Computed values

trigonal Al3Ga2InP6 (P31m) was studied in r²SCAN+D3(BJ), where its V/N equals 21 Å3/atom.

Within DFT (PBEsol), tetragonal Pt2ThSi2 (I4/mmm) (-3.6% isotropic strain within the (100) plane) is found to have a N(E) within ~0.2 eV of E_F of 0.445 states/eV per atom, a strain energy E_s of 47.34 meV/atom and an average in-plane normal stress (+ tensile, − compressive) of -12.57 GPa.